Computed values

| formula | space group | system | functional | remark | specific surface energy [J/m^2] |
|---|---|---|---|---|---|
| Fe7B3 (iron boride) | P63mc | (10-10) face | DFT (r2SCAN) | - | 2.45 |
| ThMnCoSn2 intermetallic | P4/nmm | (113) face | DFT (r2SCAN) | - | 1.11 |
| niter (KNO3) | - | (001) face | r²SCAN+rVV10 | - | 0.24 |
| As2PoTe2(0001) | R-3m | - | r²SCAN+D4 | - | 0.16 |
| Mn2Ti7Nb2N9 (manganese titanium niobium nitride) | I4/mmm | (001) face | DFT (r2SCAN) | - | 1.29 |
| NaCaBiO4 (sodium calcium bismuth oxide) | Imma | (110) face | DFT (r2SCAN) | - | 0.66 |
| Mn2Ir intermetallic | Cmcm | (001) face | DFT (r2SCAN) | - | 2.21 |
| BeB2O4(100) | Pna21 | - | DFT (r2SCAN) | - | 1.39 |
| Tl2HgSnTe4 | I-42m | (100) surface | r²SCAN+rVV10 | - | 0.32 |
| LiHoGe | P-62m | (21-31) surface | DFT (r2SCAN) | - | 1.32 |
| InGaSeS | R3m | (10-17) surface | r²SCAN+rVV10 | may be polar | 0.64 |
| YTi4Mn2 intermetallic | I4/mmm | (001) face | DFT (r2SCAN) | - | 1.33 |
| HfTaOs4Al2 intermetallic | P4/mmm | (312) face | DFT (r2SCAN) | - | 3.15 |
| Fe2MoAl | Fm-3m | (311) surface | DFT (r2SCAN) | - | 2.66 |
| IrAlSi (iridium aluminum silicide) | Pnma | (100) face | DFT (r2SCAN) | perhaps lowered by a distortion | 0.66 |
| ScGaAl2O6 (scandium gallium aluminum oxide) | R3 | (0001) face | DFT (r2SCAN) | - | 1.45 |